We ran r2SCAN on Cu2O2F in C2/c and found that its volume dependence of the magnetic moment, ∂ln m/∂ln V is -0.56 and its K is 47.0 GPa.
When K3LaGe2O7 in P63/mmc is calculated with r2SCAN, the number of electrons in occupied 3p states per K atom is 6.0, the centre of gravity of the occupied K 3p states with respect to the top of the valence band is -12.25 eV, the number of electrons in occupied 5d states per La atom is 1.2, the centre of gravity of the occupied La 5d states with respect to the top of the valence band is -2.10 eV, the number of electrons in occupied 4f states per La atom is 0.3 and the centre of gravity of the occupied La 4f states with respect to the top of the valence band is -1.24 eV.
When rhombohedral cesium rubidium manganese chloride Cs2RbMn3Cl9 in No. 166 is calculated with r2SCAN+U+rVV10, the magnetic moment per atom is 0.00 Bohr magnetons per atom.
When the 193Ir Mössbauer spectrum of orthorhombic KIrTeO6 in No. 74 is calculated with r2SCAN, the chemical isomer shift of Ir relative to iridium metal is -0.09 mm/s.
We ran r2SCAN on orthorhombic intermetallic SrAu3Ga5 in No. 63 and found that its strontium electric field gradient (V_zz) is 1.73 ×10²¹ V/m², its electric field gradient asymmetry η at the strontium nucleus is 0.31, its magnitude of the Sr quadrupole coupling constant is 12.7 MHz and its highest-frequency Sr NQR line is 2.11 MHz.
When triclinic Tl2IF5 in No. 2 is calculated with r2SCAN+rVV10, the calculated minimum direct band gap is 3.00 eV and the calculated electronic band gap E_g with SOC included is 2.67 eV.
When K2CoO2 in P21/c is calculated with HSE06, the calculated minimum direct band gap is 3.65 eV.
When La2Ir3Sn in R-3m is calculated with r2SCAN, the Ir–Sn nearest-neighbor distance is 2.70 Å and the La–Ir nearest-neighbor distance is 3.14 Å.
When Mg2WO5 in Cmcm is calculated with r2SCAN, the magnesium electric field gradient (V_zz) is 1.52 ×10²¹ V/m², the electric field gradient asymmetry η at the magnesium nucleus is 0.53, the magnitude of the Mg quadrupole coupling constant is 7.31 MHz, the highest-frequency Mg NQR line is 2.09 MHz, the tungsten electric field gradient (V_zz) is 29.3 ×10²¹ V/m² and the electric field gradient asymmetry η at the tungsten nucleus is 0.66.
We ran r2SCAN on NiCu4Zn3 in Immm and found that its plasma frequency ω_p is 7.04 eV, its root-mean-square Fermi velocity is 9.42 ×10⁵ m/s, its ρ·λ is 9.60 ×10⁻¹⁶ Ω m², its ω_p,min is 5.96 eV, its highest plasma frequency ω_p in any direction is 7.85 eV and its ρλ product along the best axis is 7.97 ×10⁻¹⁶ Ω m².
We ran r2SCAN on the 119Sn Mössbauer spectrum of orthorhombic intermetallic Sr3Ag2Sn3 in No. 63 and found that its mean IS (vs. CaSnO3 or SnO2) is 1.98 mm/s.
When monoclinic potassium titanium sulfide K2Ti2S5 in No. 15 is calculated with r2SCAN, the formation energy from the elements is -1.55 eV atom⁻¹.
When triclinic K2GeTe3 in No. 2 is calculated with r2SCAN+rVV10, the volume per atom is 37.3 Å^3/atom.
When tetragonal K2SiH5F in No. 107 is calculated with HSE06, the calculated minimum direct band gap is 4.32 eV and the calculated electronic band gap E_g with SOC included is 3.93 eV.
When monoclinic Ba3Zn2Sb2As2 in No. 12 is calculated with r2SCAN+rVV10, the average Bader charge of Ba is 1.29 e, the average Bader charge of Zn is 0.37 e, the average Bader charge of Sb is -1.01 e and the average Bader charge of As is -1.30 e.
We ran r2SCAN+rVV10 on hexagonal gallium molybdenum telluride GaMo3Te3 in No. 176 and found that its Fermi-level density of states is 0.075 per eV per atom.
We ran r2SCAN+rVV10 on monoclinic Cu2Te2Se5 in No. 12 and found that its band center ε_4p − E_F of occupied Se states is -3.47 eV.
When monoclinic BSeF in No. 6 is calculated with r2SCAN+rVV10, the convex hull distance ΔE_hull is 32 meV atom⁻¹, the E_coh is 4.71 eV atom⁻¹ and the calculated density is 3.95 g/cm3.
When rhombohedral scandium iridium bromide Sc7IrBr12 in No. 148 is calculated with r2SCAN+rVV10, the volume per atom is 26.8 Å^3/atom.
When orthorhombic AgAl(SeO3)2 in No. 33 is calculated with r2SCAN, the number of electrons in occupied 4d states per Ag atom is 9.9, the centre of gravity of the occupied Ag 4d states with respect to the top of the valence band is -1.60 eV, the number of electrons in occupied 3p states per Al atom is 0.8, the centre of gravity of the occupied Al 3p states with respect to the top of the valence band is -5.58 eV, the number of electrons in occupied 4p states per Se atom is 2.1 and the centre of gravity of the occupied Se 4p states with respect to the top of the valence band is -5.64 eV.
We ran r2SCAN on tetragonal intermetallic VCoRu2 in No. 123 and found that its reflectivity for light of wavelength 450 nm is 69 %, its reflectivity for light of wavelength 550 nm is 73 %, its reflectivity for light of wavelength 633 nm is 71 % and its reflectivity for light of wavelength 650 nm is 71 %.
When monoclinic lead indium selenide PbInSe2 in No. 8 is calculated with r2SCAN+rVV10, the average Bader volume of Pb is 27.6 Å^3, the average Bader volume of In is 22.9 Å^3 and the average Bader volume of Se is 33.5 Å^3.
When Hf2Cr3Fe in C2/m is calculated with r2SCAN, the formation energy from the elements is 0.04 eV atom⁻¹.
When orthorhombic intermetallic MgCu5Al7 in No. 44 is calculated with r2SCAN, the average Bader charge of Mg is 1.63 e, the average Bader charge of Cu is -1.43 e and the average Bader charge of Al is 0.79 e.